When a Ga atom (bonded to 4 O; 3.17 Å from the defect) at interstitial H (charge -1; as H on metal; nearest metals Ga at 1.7 Å, Zn at 1.8 Å, Zn at 2.7 Å, Ga at 3.0 Å and Ga at 3.1 Å) in amorphous 2:2:1 indium-gallium-zinc oxide is calculated with HSE06 on r²SCAN geometries (remark: such values missed their lab check; a learned potential made the glass; usually not the lowest form at this charge), the quadrupole coupling C_Q of ⁷¹Ga is -15.6 MHz.
When cation-deficient wurtzite AlN with 2.08% of cation sites vacant to compensate Zr on 6.25% of cation sites ((0001)-oriented film at -2% biaxial strain, single Al44Zr3N48 special quasirandom structure, monodomain) is calculated with DFT (r2SCAN) (remark: not checked against measurements), the piezoelectric constant e33 is 1.99 C/m², the piezoelectric constant e31 is -0.78 C/m², the piezoelectric constant e15 is -0.42 C/m² and the piezoelectric constant e31,f of a clamped film is -1.43 C/m².
When aqueous-phase Si–O bond scission by F⁻ in the SiF3-OGe(OH)3 model cluster for the oxide of SiGe (3 additional explicit H₂O, etchant at 1 mol L⁻¹, associative reaction path) is calculated with LC-ωPBE-D3(BJ)/SMD//B3LYP-D4 (remark: this method missed its lab check), the Gibbs energy of the reactant complex relative to the separated reactants (25 °C) is 18.3 kJ/mol, the Gibbs energy of the first intermediate relative to the separated reactants (adduct, 25 °C) is -34.3 kJ/mol, the Gibbs energy of the second transition state relative to the separated reactants (Si-O forms, 25 °C) is -11.8 kJ/mol, the Gibbs energy of the second intermediate relative to the separated reactants (adduct, 25 °C) is -21.9 kJ/mol, the Gibbs energy of the third transition state relative to the separated reactants (3 H transfers, 25 °C) is 1.4 kJ/mol and the Gibbs energy of the third intermediate relative to the separated reactants (adduct, 25 °C) is -5.3 kJ/mol.
When a vacant titanium site in TiSi2 (Cmcm, #63) is calculated with RPBE + defect scattering theory (remark: not checked against measurements), the residual resistivity in the dilute limit (averaged over directions) is 86.7 μΩ cm per at.%.
When the gas-phase dissociative ionization e⁻ + SH(NEt2) → S(NEt2)⁺ + H + 2 e⁻ is calculated with PBE0-D3(BJ)//ωB97X-D3(BJ) (remark: not checked against measurements), the thermochemical threshold energy at 0 K is 10.28 eV.
When Sc on Ga's site at the intrinsic stacking fault on (111) in GaN (F-43m) (charge 0) is calculated with DFT (r2SCAN), the Bader charge of Sc (on the site nearest the fault plane) is 1.90 e, the distance from Sc to its nearest atom (on the site nearest the fault plane) is 2.056 Å, the Bader charge of Sc (far from the fault) is 1.89 e, the distance from Sc to its nearest atom (far from the fault) is 2.054 Å and the relaxation volume (far from the fault) is 5.8 Å³.
We ran DFT (r2SCAN) on a hydrogen interstitial in OsAl (Pm-3m, #221) (lowest-energy site, H coordinated by 2 Os and 2 Al) (remark: rough, from a coarse k-mesh) and found that its relaxation volume is 2.9 Å³.
When cobalt substituting for silicon in 4H-SiC (polytype 4H, Si h-site, defect charge -2, spin 2S = 3) is calculated with DFT (PBEsol) (remark: from a small supercell, whose images affect the defect strongly), the distance from Co to C (the 3 nearest C) is 1.97 Å, the stretching force constant between Co and C (the 3 nearest C) is 7.4 eV/Å², the distance from Co to C (the 4th nearest C) is 1.98 Å and the stretching force constant between Co and C (the 4th nearest C) is 7.3 eV/Å².